crystal & symmetry & system & functional & result \\
\hline
VCdF6 & Fm-3m, No. 225 & alternating spin-up and spin-down (001) planes & LDA+U & net magnetic moment μ 0.0 μ_B/atom \\
TaCo4Al3 & P4/mmm & - & r²SCAN & formation energy per atom -0.4 eV/atom \\
Bi2In3AgAu3 & C2221, No. 20 & - & r²SCAN & volume 25 Å3/atom \\
NiZr3Ge2Si2 & Pmm2, No. 25 & - & PBEsol+DMFT & largest persistent d-electron local moment in the paramagnet 0.035 μ_B; largest unscreened (instantaneous) d-shell local moment 0.974 μ_B; ratio of the quasiparticle effective mass to the band mass 1.029 \\